Calculations on gaseous Se(vinyl)2 with PBE0-D3(BJ) yield a coordination bond length Se-C, central atom to ligand of 1.889 angstrom, an IAO atomic charge at the Se center of 0.27 e and a QTAIM atomic charge q(Se) at the central atom of 0.33 e.

With PBE0-D3(BJ), we obtain for gaseous SeMe(OSiMe3) a coordination bond length Se-C, central atom to ligand of 1.930 angstrom, a coordination bond length Se-O, central atom to ligand of 1.797 angstrom, an IAO atomic charge at the Se center of 0.43 e and a QTAIM atomic charge q(Se) at the central atom of 0.58 e.

With ωB97X-D3(BJ), we obtain for gaseous SeMeCl⁺ (doublet, cation of: chloro(methyl)selenium) an internuclear separation R(Se–C) of 1.914 angstrom, an internuclear separation R(Se–Cl) of 2.065 angstrom and a ∠C–Se–Cl of 100 degrees.

Calculations on gaseous SeMe(NHMe)⁺ (doublet, cation of: methyl(methylamido)selenium) with ωB97X-D3(BJ) yield a distance from central Se to ligand C of 1.924 angstrom, an internuclear separation R(Se–N) of 1.756 angstrom and a ∠C–Se–N of 99 degrees.

With ωB97X-D3(BJ), we obtain for gaseous Se(CF3)2 (name: bis(trifluoromethyl)selenium) a distance from central Se to ligand C of 1.961 angstrom and an angle between two Se–C bonds of 96 degrees.

With PBE0-D3(BJ), we obtain for gaseous Se(nPr)Cl a coordination bond length Se-C, central atom to ligand of 1.946 angstrom, a coordination bond length Se-Cl, central atom to ligand of 2.165 angstrom, an IAO atomic charge at the Se center of 0.25 e and a QTAIM atomic charge q(Se) at the central atom of 0.38 e.

Calculations on gaseous SeEtCl⁺ (doublet, cation of: chloro(ethyl)selenium) with ωB97X-D3(BJ) yield a distance from central Se to ligand C of 1.933 angstrom, an internuclear separation R(Se–Cl) of 2.067 angstrom and a ∠C–Se–Cl of 101 degrees.

With ωB97X-D3(BJ), we obtain for gaseous Se(iPr)⁻ (singlet, anion of: isopropylselenium) a distance from central Se to ligand C of 1.967 angstrom.

Calculations on gaseous Se(tBu)2 with PBE0-D3(BJ) yield a coordination bond length Se-C, central atom to ligand of 1.990 angstrom, an IAO atomic charge at the Se center of 0.04 e and a QTAIM atomic charge q(Se) at the central atom of 0.06 e.

Calculations on gaseous Se(iPr) (name: isopropylselenium) with ωB97X-D3(BJ) yield a distance from central Se to ligand C of 1.950 angstrom.

With ωB97X-D3(BJ), we obtain for gaseous Se(CF3) (name: (trifluoromethyl)selenium) an internuclear separation R(Se–C) of 1.952 angstrom.

Calculations on gaseous Se(iPr)⁺ (triplet, cation of: isopropylselenium) with ωB97X-D3(BJ) yield a distance from central Se to ligand C of 1.922 angstrom.

With ωB97X-D3(BJ), we obtain for gaseous SeEtF⁻ (doublet, anion of: ethylfluoroselenium) a distance from central Se to ligand C of 1.943 angstrom, an internuclear separation R(Se–F) of 2.322 angstrom and a ∠C–Se–F of 81 degrees.